Simulation summary

[r2SCAN+rVV10] CrVTe4 in C2/m, no. 12: resistivity–mean free path product along the worst axis = 47.3 ×10⁻¹⁶ Ω m², spin polarisation of the current = -27 %